Calculated properties

hexagonal Mo4MgGeC2 [P-6m2]
functional: optPBE-vdW
formation energy: -0.1 eV per atom

monoclinic calcium gallium germanide CaGa3Ge [Cm]
functional: PET-OMat-S (machine-learned potential)
formation energy: -0.3 eV per atom